[harmonic transition-state theory on r²SCAN+rVV10//rev-vdW-DF2] loss of one H atom from adsorbed CHCHNH to the surface, forming CHCHN* and H*, on Si-terminated NiSi₂(111) (remark: the same calculation in rev-vdW-DF2 missed its lab check on barriers): log10 of the forward rate constant in s⁻¹ (200 °C) = 1.5, log10 of the forward rate constant in s⁻¹ (300 °C) = 3.5, log10 of the forward rate constant in s⁻¹ (400 °C) = 4.8, log10 of the backward rate constant in s⁻¹ (300 °C, per site at unit coverages) = 7.7
[DD-r²SCAN] α-aluminum(III) oxide, substitutional S impurity at the O site, total magnetic moment 1 μB for q = +1 and 0 μB for q = 0 (remark: one charge is never the lowest (negative U)): transition level above valence band (+1/0) = 2.74 eV, transition level below conduction band (+1/0) = 7.41 eV
[r²SCAN+rVV10] Al_Ga defect in a free-standing GaS monolayer: most stable charge with Fermi level in mid gap = 0.00 e
[PBE0-D3(BJ)//ωB97X-D3(BJ)] gas-phase ligand exchange MoH2Cp2 + AlCl3 → MoH2CpCl + AlCpCl2 (remark: not checked against measurements): reaction enthalpy at 298 K = 173.4 kJ/mol
[HSE06 on r²SCAN geometries] amorphous In-Ga-Zn oxide (In:Ga:Zn = 2:1:2), O atom (bonded to 1 In, 1 Ga and 2 Zn; to 1 In, 1 Ga and 1 Zn without the defect; 3.15 Å from the defect) at an O vacancy (charge 0; the missing O was bonded to 2 In, 1 Ga and 1 Zn; nearest metals Zn at 1.5 Å, In at 1.9 Å, Ga at 2.5 Å, In at 2.6 Å and Zn at 3.1 Å) (remark: such values missed their lab check; a learned potential made the glass): quadrupole coupling C_Q of ¹⁷O = 3.51 MHz
[PBEsol] baddeleyite-type TiO2 with 3 Hf for Ti in 8 formula units, one quasi-random cell, stress-free (remark: not checked against measurements; these methods wrongly put other TiO2 phases below rutile; the baddeleyite-type cell's phonons weren't tested): energy relative to the rutile phase = -37.4 meV per formula unit
[optB88-vdW//rev-vdW-DF2] the reaction cyclo[CH2CH2CH2CH2CH]* → cyclo[CH2CH2CH2CHCH]* + H* on Al-terminated γ-TiAl(110) (remark: not checked against measurements): reaction energy (each species adsorbed separately) = -0.11 eV
[rev-vdW-DF2] Ni(PF₃)₂* fragmentation step giving Ni(PF₃)* + PF₃* on a NiSi(111) slab with an Ni/Si mixed termination (remark: this method missed its lab check): activation barrier from the adsorbed reactant = 0.39 eV